First-principles data

ωB97M-V//r2SCAN+rVV10 gives the reaction O-[C3H9Si]* + AlH3(NMe3) → O-AlH2(NMe3)* + [C3H9Si]H (AlH3(NMe3) = trihydrido(trimethylamine)aluminium) at a full inhibitor layer of (dimethylamino)trimethylsilane (bound by SiMe3(NMe2) + H* → SiC3H9* + C2H7N; 2.8 per nm²), less one molecule per cell, on a-SiO2 with a surface OH coverage of 4.1 per nm² (1.45 nm² surface unit cell) (remark: not checked against measurements; one patch of a glass that a learned potential made; the slab has a lower form) a reaction energy with the products still adsorbed, referenced to the separated reactants of -1.01 eV and a ΔE_r for non-interacting reactants going to non-interacting products of -0.40 eV. ωB97M-V//r2SCAN+rVV10 gives the reaction [C2H5O]* + Hf(MeCp)2Me(OMe) → Me* + [C2H5O]Hf(MeCp)2(OMe) (Hf(MeCp)2Me(OMe) = methoxo(methyl)bis(methylcyclopentadienyl)hafnium) at a full inhibitor layer of ethanol (bound by EtOH + OH* → C2H5O* + H2O; 5.9 per nm²) on a-HfO2 with a surface OH coverage of 6.7 per nm² (1.19 nm² surface unit cell) (remark: not checked against measurements; one patch of a glass that a learned potential made) a reaction energy with the products still adsorbed, referenced to the separated reactants of -0.09 eV and a ΔE_r for non-interacting reactants going to non-interacting products of 0.64 eV. r2SCAN+rVV10 gives the reaction HfCp(NMe2)3 → Hf(C5H5)(NMe2)2* + NMe2* (HfCp(NMe2)3 = (cyclopentadienyl)tris(dimethylamido)hafnium) on clean (100) surface of copper (1.01 nm² surface unit cell) (remark: crowded by its periodic images) an atoms-in-molecules (AIM) charge of the reacting Cu atom at the transition state of 0.09 e, an atoms-in-molecules (AIM) charge of the reacting Hf atom at the transition state of 2.19 e and an atoms-in-molecules (AIM) charge of the reacting N atom at the transition state of -1.15 e. r2SCAN+rVV10 predicts that the reaction Hf(NMe2)4 → Hf(NMe2)3* + NMe2* (Hf(NMe2)4 = tetrakis(dimethylamido)hafnium) at a full inhibitor layer of pentanenitrile (bound by BuCN → C5H8N* + ½ H2; 2.7 per nm²) on clean (110) surface of tungsten (1.48 nm² surface unit cell) has an atoms-in-molecules (AIM) charge of the reacting W atom at the transition state of 0.63 e, an atoms-in-molecules (AIM) charge of the reacting Hf atom at the transition state of 2.42 e and an atoms-in-molecules (AIM) charge of the reacting N atom at the transition state of -1.20 e.